α-cristobalite SiO₂(101) surface with 4.9 single silanol groups/nm², reaction O-Si(SiCl3)(OH)2* + H2O → O-Si(OH)3* + SiHCl3 (co-reactant's ligand exchange; following O-H* + Si2Cl6 → O-Si(SiCl3)Cl2* + HCl and then O-Si(SiCl3)Cl2* + H2O → O-Si(SiCl3)Cl(OH)* + HCl and then O-Si(SiCl3)Cl(OH)* + H2O → O-Si(SiCl3)(OH)2* + HCl; the grafted Si is bonded to one O of the surface; SiCl3 = trichlorosilyl), cell area 1.63 nm² | r2SCAN+rVV10 (remark: this method missed its lab check on barriers; a higher saddle may lie on the way) | E_a (from the adsorbed state) 1.10 eV | energy of the transition state with respect to the infinitely separated reactants 0.32 eV | reverse activation energy relative to the adsorbed products 1.89 eV